{"compound": "TiNiSi2", "space_group": "Pmn2_1", "system": "(100) face, 7.6 Å slab", "method": "r²SCAN+rVV10", "remark": "doubtful: it includes the strain energy of another functional's geometry", "surface energy σ [J m-2]": 1.73}
{"compound": "TiO2 (titania)", "space_group": "Pnma", "system": "(010) face, 3.8 Å slab", "method": "RPBE", "remark": "doubtful: it includes the strain energy of another functional's geometry", "surface energy σ [J m-2]": 0.20, "measured": "TiO2 (rutile, P42/mnm): mean surface energy 2.2 J/m² (surface enthalpy)"}
{"compound": "SrSnSe2", "space_group": "R-3m", "system": "(11-20) face, 8.8 Å slab", "method": "PET-MAD-S 1.6 (machine-learned potential)", "surface energy σ [J m-2]": 0.45}
{"compound": "CdGeP2 (cadmium germanium diphosphide)", "space_group": "R3m", "system": "(11-20) face, 6.0 Å slab", "method": "PET-OMat-S (machine-learned potential)", "surface energy σ [J m-2]": 0.41}
{"compound": "tetragonal Fe2As", "space_group": "P4/nmm", "system": "(100) surface, 3.7 Å film", "method": "MACE-MPA-0 (machine-learned potential)", "surface energy σ [J m-2]": 1.12}
{"compound": "OsRuAs4", "space_group": "P2/m", "system": "(110) face, 10.6 Å slab", "method": "DFT-PBEsol", "remark": "doubtful: it includes the strain energy of another functional's geometry", "surface energy σ [J m-2]": 1.53}
{"compound": "tetragonal IrV", "system": "(110) face, 11.5 Å slab", "method": "vdW-DF-cx", "remark": "doubtful: it includes the strain energy of another functional's geometry", "surface energy σ [J m-2]": 3.67}
{"compound": "PtPdSi2", "space_group": "P2_1/m", "system": "(010) face, 3.6 Å slab", "method": "PET-OMat-S (machine-learned potential)", "surface energy σ [J m-2]": 1.10}
{"compound": "CaZrAl2Pb2", "space_group": "I4mm", "system": "(100) face, 6.4 Å slab", "method": "PET-MAD-S 1.6 (machine-learned potential)", "surface energy σ [J m-2]": 0.95}
{"compound": "alpha-nickel monosulfide", "space_group": "P6_3/mmc", "system": "(10-10) face, 14.9 Å slab", "method": "DFT (r2SCAN)", "remark": "doubtful: it includes the strain energy of another functional's geometry", "surface energy σ [J m-2]": 0.61}
{"compound": "PtNiSi2", "space_group": "P4mm", "system": "(110) surface, 6.9 Å film", "method": "DFT-PBEsol", "surface energy σ [J m-2]": 0.99}
{"compound": "beta-GaAlO3", "space_group": "C2/m", "system": "(100) face, 11.9 Å slab", "method": "DFT (r2SCAN)", "surface energy σ [J m-2]": 0.63}
{"compound": "CaF2 (calcium difluoride)", "space_group": "Fm-3m", "system": "(111) face, 12.5 Å slab", "method": "DFT-PBEsol", "surface energy σ [J m-2]": 0.41, "measured": "surface energy 0.45 J/m² ((111) face, 298 K)"}
{"compound": "chalcopyrite ZnSiAs2", "space_group": "I-42d", "system": "(110) surface, 4.0 Å film", "method": "DFT-PBEsol", "surface energy σ [J m-2]": 0.64}
{"compound": "Si5C", "space_group": "Imm2", "system": "(100) face, 7.1 Å slab", "method": "PET-OMat-S (machine-learned potential)", "surface energy σ [J m-2]": 1.34}
{"compound": "matlockite-type SrFBr", "space_group": "P4/nmm", "system": "(100) face, 6.3 Å slab", "method": "PET-MAD-S 1.6 (machine-learned potential)", "surface energy σ [J m-2]": 0.60}